Computed values

With HSE06, we obtain for a Si dangling bond (backed by two Ge and one O) near the interface of HfO2/SiO2 on Si0.75Ge0.25(001) strained to Si (0.4 Å into the Si0.75Ge0.25 from interface 4, the lower (001) face of Si0.75Ge0.25 against SiO2, total charge +1, reaction: Si-H + H in a bond of the channel → bare Si + H2) (remark: one path at one site in one model; this method missed its lab check) an energy of the initial state relative to the neutral dangling bond alone, H2 in the gas and a hole at the valence edge of Si0.75Ge0.25 of -0.49 eV, an energy of the transition state relative to the neutral dangling bond alone, H2 in the gas and a hole at the valence edge of Si0.75Ge0.25 of 0.76 eV and an energy of the final state relative to the neutral dangling bond alone, H2 in the gas and a hole at the valence edge of Si0.75Ge0.25 of -0.07 eV.